Computed values

r2SCAN+rVV10 run on hexagonal Co2AsTe2 (P63/mmc) finished: resistivity × MFP, worst axis = 39.2 ×10⁻¹⁶ Ω m²